Na3Ca2TaO6 (space group C2/m) / r2SCAN with spin–orbit coupling / magnitude of the valence-band spin splitting: 0.00 meV / spin-splitting coefficient α_VB: 0.00 eV Å / conduction band spin-splitting energy: 0.00 meV / SOC-induced spin-splitting parameter α (conduction band): 0.00 eV Å
Mg5Pd10Si16 (space group F-43m) / r2SCAN / solar energy absorption of an opaque layer: 50 % / T_vis of a 10 nm film: 19 % / mean imaginary dielectric constant ε₂ due to interband transitions at wavelengths of 800 to 2500 nm: 19
Mo2RuB2 (space group Pnnm) / r2SCAN / molybdenum 4d density of states at the Fermi energy per eV per molybdenum atom: 0.89 / ruthenium 4d density of states at the Fermi energy per eV per ruthenium atom: 1.10 / boron 2p density of states at the Fermi energy per eV per boron atom: 0.11
MgNiB4 (space group Pbam) / r2SCAN / mean imaginary dielectric constant ε₂ due to interband transitions at wavelengths of 800 to 2500 nm: 20
NbCr4Ga (space group F-43m) / r2SCAN / volume per atom: 13.1 Å³/atom
CaEu2TeO6 (space group R-3) / HSE06 / calculated smallest direct gap: 1.86 eV
β-SiBr4 / HSE06 / calculated band gap E_g: 5.35 eV
LaY2AlO (space group P4/mmm) / r2SCAN / optical dielectric constant (real part, 633 nm): -8.6 / Im(ε) at 633 nm: 21
CrNpMoO6 (space group P-31c) / r2SCAN+U / E above hull: 116 meV atom⁻¹ / D_calc: 7.50 g cm⁻³ / ΔH_f (incl. SOC): -2.614 eV atom⁻¹
Fr2PdPo2 (space group Immm) / r2SCAN+rVV10 shifted to the HSE06 gap / refractive index n_a at 589 nm: 2.72 / refractive index at 589 nm for light polarized along b: 3.42 / c-axis refractive index at 589 nm: 2.45
RbHg2Br5 (space group P21/m) / r2SCAN+rVV10 / number of electrons in occupied 4p states per Rb atom: 6.0 / centroid of the occupied Rb 4p PDOS (E_VBM = 0): -9.48 eV / number of electrons in occupied 5d states per Hg atom: 9.9 / centroid of the occupied Hg 5d PDOS (E_VBM = 0): -5.69 eV / number of electrons in occupied 4p states per Br atom: 5.5 / centroid of the occupied Br 4p PDOS (E_VBM = 0): -1.43 eV
Zr2TiAuC (space group P4/mmm) / r2SCAN (remark: metallic, and in good metals electrons carry most of the heat) / K/μ: 1.59 / longitudinal speed of sound: 5.95 km s⁻¹ / transverse speed of sound: 3.48 km s⁻¹ / mean sound speed: 3.86 km s⁻¹ / T_D: 446 K / minimum phonon thermal conductivity: 1.1 W/(m·K)
Na3SnCl6 (space group R3) / r2SCAN+rVV10 / E above hull: 74 meV atom⁻¹ / E_coh: 3.19 eV atom⁻¹ / D_calc: 2.64 g cm⁻³ / ΔH_f (incl. SOC): -1.714 eV atom⁻¹
Ti3CTe (space group Cmcm) / r2SCAN / optical dielectric constant (real part, 633 nm): -0.19 / Im(ε) at 633 nm: 17
Ti2Cu2Zn (space group Cmmm) / r2SCAN / imaginary part of the interband dielectric function at 0.5 eV: 47 / imaginary part of the interband dielectric function at 0.75 eV: 44 / imaginary part of the interband dielectric function at 1 eV: 41 / imaginary part of the interband dielectric function at 1.25 eV: 32 / imaginary part of the interband dielectric function at 1.5 eV: 29 / imaginary part of the interband dielectric function at 2 eV: 19
pyrochlore La2Hf2O7 (space group Fd-3m) / r2SCAN / K/μ: 1.85 / longitudinal speed of sound: 6.17 km s⁻¹ / transverse speed of sound: 3.45 km s⁻¹ / mean sound speed: 3.84 km s⁻¹ / T_D: 473 K / minimum phonon thermal conductivity: 1.2 W/(m·K)
La2GeAt2 (space group R-3m) / r2SCAN+rVV10 / in-plane electron effective mass m*_ab: 0.32 m_0 / electron m* (∥ c): 23 m_0
NiRh3Ge4 (space group Pm) / r2SCAN / mean Bader charge on nickel atoms: -0.07 e / mean Bader charge on rhodium atoms: -0.45 e / mean Bader charge on germanium atoms: 0.35 e
Y3Ru2Ga9 (space group Immm) / r2SCAN / absorption cross section per unit volume of a small sphere in water from 400 to 700 nm: 11 μm²/μm³ / absorption cross section per unit volume of a small sphere in water from 700 to 1350 nm: 3.9 μm²/μm³
CaRhAsO6 (space group P-31c) / r2SCAN with spin–orbit coupling / magnetic anisotropy energy density: -2.82 MJ/m³ / E_MAE: -1.9 meV per magnetic atom / magnetization due to electron spin: 0.21 T
Ti3CoAl2C (space group Fd-3m) / r2SCAN / DOS(E_F): 0.97 per eV per atom
MnP2S6 (space group R3) / r2SCAN+rVV10 / 15 component of the elastic stiffness tensor in Voigt notation: 2.5 GPa
RhPd2AgIn4 (space group R-3m) / r2SCAN / mean Bader charge on rhodium atoms: -0.75 e / mean Bader charge on palladium atoms: -0.63 e / mean Bader charge on silver atoms: -0.27 e / mean Bader charge on indium atoms: 0.57 e
Mg6PtZn5 (space group P2/m) / r2SCAN / number of electrons in occupied 5d states per Pt atom: 9.5 / mean energy of the filled platinum 5d states measured from the Fermi level: -3.50 eV / number of electrons in occupied 3d states per Zn atom: 10 / mean energy of the filled zinc 3d states measured from the Fermi level: -7.72 eV